{"compound": "the gas-phase dissociative electron attachment e⁻ + C4F10 → CF3CFCF2CF3⁻ + F", "system": "parent molecule: decafluorobutane", "method": "r2SCAN-D4//ωB97X-D3(BJ)", "remark": "not checked against measurements", "thermochemical threshold energy at 0 K [eV]": 2.28}
{"compound": "W(110) (clean surface)", "system": "bis(cyclopentadienyl)dimethylhafnium adsorbed on a full inhibitor layer of butanethiol (bound by BuSH → C4H9* + S* + ½ H2; 2.7 per nm²), 1.48 nm² periodic slab model", "method": "transition-state theory on r2SCAN+rVV10", "remark": "not checked against measurements; with estimated vibrations", "Arrhenius activation energy of molecular desorption (250 °C) [eV]": 0.66, "log10 of the prefactor of molecular desorption in s⁻¹ (250 °C)": 17.8, "log10 of the rate constant of molecular desorption in s⁻¹ (150 °C)": 9.9, "log10 of the rate constant of molecular desorption in s⁻¹ (250 °C)": 11.4, "log10 of the rate constant of molecular desorption in s⁻¹ (350 °C)": 12.4}